| formula | symmetry | functional | magnetic moment [μB per atom] |
|---|---|---|---|
| trigonal Nb6C7 | P-3m1 | r2SCAN+rVV10 | 0.00 |
| cinnabar (mercury sulfide) | - | r2SCAN+rVV10 | 0.00 |
| triclinic Mg(ClO2)2 (magnesium chlorite) | P-1 | r2SCAN+rVV10 | 0.00 |
| Sr(HF2)2 | P4/mmm | r2SCAN meta-GGA | 0.00 |
| hexagonal Ru3LaSi2 | P6/mmm | r2SCAN meta-GGA | 0.00 |
| trigonal TiPaAlO6 | P312 | r2SCAN meta-GGA | 0.00 |
| ZrNb6Zn | Pmmm | r2SCAN meta-GGA | 0.00 |
| tetragonal AlZn3La | I-4m2 | r2SCAN meta-GGA | 0.00 |